| compound | space group | system | theory | remark | ΔE_f [eV atom⁻¹] | experiment |
|---|---|---|---|---|---|---|
| RbLiTaNbO6 | R3m | - | r²SCAN | - | -2.75 | - |
| HfPtSSe3 | P3m1 | - | optB88-vdW | doubtful: it includes the strain energy of another functional's geometry | -1.00 | - |
| SnSi5 | P3m1 | - | TPSS | - | 0.12 | - |
| SnBiAuTe4 | - | 2D sheet | MACE-MPA-0 (machine-learned potential) | - | -0.16 | - |
| PtNiSi | F-43m | - | PBE | - | -0.19 | - |
| Rb3PBr6 | Fm-3m | - | PBE | - | -1.22 | - |
| Mg14VGa | Amm2 | - | PBE+D3(BJ)-ATM | doubtful: it includes the strain energy of another functional's geometry | 0.06 | - |
| NbW3Te8 | P-6m2 | - | rev-vdW-DF2 | - | -0.12 | - |
| FeZnB8 | C2/m | - | PET-OMat-S (machine-learned potential) | - | 0.26 | - |
| CdAlGaTe4 | I-4 | - | SevenNet-l3i5 (machine-learned potential) | - | -0.44 | - |
| ZrSi5C2Ge4 | Cm | - | r²SCAN | - | 0.10 | - |
| wurtzite AlN | P63mc | - | r²SCAN | - | -1.69 | formation enthalpy = -318.6 kJ/mol (hexagonal) |